Simulation summary

compound & space group & theory & vibrational free energy at 50 K [meV per atom] & vibrational free energy at 100 K [meV per atom] & vibrational free energy at 200 K [meV per atom] & vibrational free energy at 298 K [meV per atom] & vibrational free energy at 600 K [meV per atom] & vibrational free energy at 1000 K [meV per atom] \\
\hline
Li$_{4}$MoO$_{5}$ & P$\bar{1}$ & DFT (r2SCAN) & 72 & 72 & 66 & 53 & -22 & -176 \\